Calculated properties

According to r2SCAN, Na3TaS2Se2 [#42] has a mass per unit volume of 3.964 g/cm³, an average nearest-neighbour interatomic distance of 2.548 Å, a cell length a of 9.494 Å, a b lattice parameter of 10.99 Å, a unit-cell edge length c of 7.576 Å and an average nearest-neighbor distance at the 6-coordinate Na site of 3.085 Å.